Computed values

| crystal | space group | case | theory | result |
|---|---|---|---|---|
| BaAs2O6 | C2/c | - | DFT-HSE06 | calculated minimum direct band gap 4.885 eV |
| Ag3AsSe3 | R3c | ε_biax = -1.5% in the (0001) plane | DFT-r2SCAN | average electron effective mass 0.36 mₑ |
| Nb2MoS6 | - | two-dimensional crystal | DFT-r2SCAN | DOS near E_F (about ±0.2 eV) 0.688 states/eV per atom |
| ordered In0.2Al0.8As0.8Sb0.2 | I-4m2 | pressure: 2 GPa | DFT-PBEsol | V/N 24.4 Å3/atom |